Calculated properties

PBE0@PBE gives InAl2N3 (Cmc21) a calculated smallest direct gap of 4.125 eV. SevenNet-0 (machine-learned potential) gives InAl3P2As2 (Pm) (+2.4% biaxial strain in the (001) plane, other dimensions held) an energy relative to the unstrained cell of 13.40 meV/atom and a mean in-plane stress, positive in tension of 3.623 GPa. WC predicts that hcp Ru (P63/mmc) (at 12 GPa) has a density of states within about 0.2 eV of the Fermi level of 0.772 states/eV per atom. MACE-MPA-0 (machine-learned potential) predicts that monoclinic Al2Ag2SeS3 (C2) ((001)-plane biaxial strain: +1.5%) has an energy relative to the unstrained cell of 2.044 meV/atom and a mean in-plane stress, positive in tension of 0.969 GPa. EAM (force field) gives PdPb4 (Ccce) a volume of 28.9 Å³/atom. SevenNet-l3i5 (machine-learned potential) predicts that trigonal CrTa7N8 (P-3m1) (remark: without LO-TO splitting) has a highest zone-center phonon of 618 cm-1. PBE gives rhombohedral Al2ScGaO6 (R3) ((11-20)-plane biaxial strain: -0.8%) a volume of 9.8 Å³/atom. PBE predicts that a 2D slab of TiSe2 (in-plane ε_xx = ε_yy = -1%) has a lowest optical phonon at the zone centre (negative if imaginary) of 121.9 cm⁻¹. r²SCAN gives orthorhombic Ti2SiGe (Pmma) a formation energy of -0.45 eV/atom. PBEsol predicts that Pt5InP (P4/mmm) has a volume of 15.6 Å³/atom. r²SCAN predicts that hexagonal SnSi2C3 (P6_3mc) has a formation energy of 0.16 eV/atom. LDA gives trigonal HgCdS2 (P3m1) ((0001)-plane biaxial strain: -0.75%) a volume of 24.5 Å³/atom.